DFT results

[r²SCAN] HfF4 in P42/m: vib. free energy (50 K) = 56 meV atom⁻¹, vib. free energy (100 K) = 55 meV atom⁻¹, vib. free energy (200 K) = 45 meV atom⁻¹, vib. free energy (298 K) = 27 meV atom⁻¹, vib. free energy (600 K) = -67 meV atom⁻¹, vib. free energy (1000 K) = -249 meV atom⁻¹